Computed values

When single Sn atom on suspended monolayer h-BN with a six-atom nanopore (one ring missing), 6 rim atoms each saturated by one H is calculated with HSE06+rVV10 on r2SCAN+rVV10 geometries (remark: not checked against measurements; assumes that the spin changes freely), the through-plane migration barrier across the sheet from the landing site is 1.13 eV.
When single Mn atom on freestanding pristine monolayer TaS$_{2}$ in the 1H phase is calculated with rev-vdW-DF2 (remark: not checked against measurements; assumes that the spin changes freely), the through-plane migration barrier across the sheet from the landing site is 2.90 eV.
When one Pd atom on free-standing pristine monolayer 1H-MoTe2 is calculated with rev-vdW-DF2 on r2SCAN+rVV10 geometries (remark: not checked against measurements), the through-plane migration barrier across the sheet from the landing site is 0.99 eV.
When a lone titanium (Ti) atom on free-standing monolayer h-BN with an isolated B vacancy, lattice stretched 6% in both in-plane directions is calculated with HSE06+rVV10 on r2SCAN+rVV10 geometries (remark: not checked against measurements), the through-plane migration barrier across the sheet from the landing site is 0.16 eV.
When K adatom on a free-standing 1H-WSe$_{2}$ monolayer containing a single top-layer Se vacancy is calculated with HSE06+rVV10 on r2SCAN+rVV10 geometries (remark: not checked against measurements), the activation energy for passing through the sheet from above, starting from the landing site is 8.48 eV and the through-layer migration barrier for an atom landing on the lower face, relative to its landing site is 7.94 eV.
When an individual Br atom on a suspended single-layer h-BN membrane with an isolated boron monovacancy is calculated with rev-vdW-DF2 on r2SCAN+rVV10 geometries (remark: r2SCAN+rVV10 missed the one such barrier measured; the atom probably desorbs more easily than it passes; partly strain, at r2SCAN+rVV10's lattice constant), the through-sheet diffusion barrier measured from the landing position is 2.00 eV.
We ran r2SCAN+rVV10 on a lone Sn atom on a free-standing graphene sheet with a 555777-type double vacancy (remark: not checked against measurements) and found that its through-plane migration barrier across the sheet from the landing site is 7.35 eV.
When one Cr atom on free-standing graphene with a divacancy rebuilt as three pentagons and three heptagons is calculated with RPBE on r2SCAN+rVV10 geometries (remark: not checked against measurements; assumes that the spin changes freely), the through-plane migration barrier across the sheet from the landing site is 3.16 eV.
When one Rh atom on free-standing graphene with a single C vacancy is calculated with rev-vdW-DF2 on r2SCAN+rVV10 geometries (remark: not checked against measurements; leaving the opening costs more), the through-plane migration barrier across the sheet from the landing site is 3.67 eV.
When one Cu atom on free-standing pristine monolayer 1H-MoS$_{2}$, at 6% biaxial tension is calculated with rev-vdW-DF2 on r2SCAN+rVV10 geometries (remark: not checked against measurements), the through-plane migration barrier across the sheet from the landing site is 2.16 eV.
We ran HSE06+rVV10 on r2SCAN+rVV10 geometries on one Pb atom on an ideal, vacancy-free GaSe ML membrane (freestanding) (remark: not checked against measurements; the top is a crossing of two electronic states) and found that its through-plane migration barrier across the sheet from the landing site is 1.68 eV.
We ran HSE06+rVV10 on r2SCAN+rVV10 geometries on Ir single atom on a free-standing 1H-WSe$_{2}$ monolayer with a single O-for-Se substitution in the top Se layer (remark: not checked against measurements; the saddle is unconfirmed; a trap on the path costs more to leave; from below, a trap on the path costs more to leave) and found that its activation energy for passing through the sheet from above, starting from the landing site is 1.09 eV and its through-layer migration barrier for an atom landing on the lower face, relative to its landing site is 1.47 eV.